freestanding ZrO₂ membrane with (001) faces and 8 cation layers, derived from the polar oIII polymorph (Pca2_1), bulk P ∥ c, clean slab, +/− faces set by P as cut; r2SCAN+rVV10 (remark: not checked against measurements; the film left that phase as it relaxed, and what it became depends on the search); mean bond length in cation layer 7 (counted from the polarization's positive face): 2.105 Å; mean bond length in cation layer 8 (counted from the polarization's positive face): 2.050 Å
freestanding Hf₀.₅Zr₀.₅O₂ membrane with (011) faces and 8 cation layers, derived from the polar oIII polymorph (Pca2_1), [001] polar axis, alternating Hf/Zr cation planes, OH⁻ adsorption on the positive face and H⁺ adsorption on the negative face, 3 of each per 75 Å² (1×2) cell; r2SCAN+rVV10 (remark: not checked against measurements; it may have no barrier to the lower form; only metastable); mean bond length in cation layer 7 (counted from the polarization's positive face): 2.135 Å; mean bond length in cation layer 8 (counted from the polarization's positive face): 2.046 Å
freestanding HfO₂ membrane with (101) faces and 8 cation layers, derived from the polar oIII polymorph (Pca2_1), polar c axis, 3 O adsorbed as peroxide per 36 Å² cell on each surface; r2SCAN+rVV10 (remark: not checked against measurements; it may have no barrier to the lower form; only metastable); mean bond length in cation layer 7 (counted from the polarization's positive face): 2.115 Å; mean bond length in cation layer 8 (counted from the polarization's positive face): 2.137 Å